Computed values

When Y2Ni2Ga3 (C2/m) is calculated with LDA (remark: doubtful: it includes the strain energy of another functional's geometry), the E_form is -0.65 eV per atom.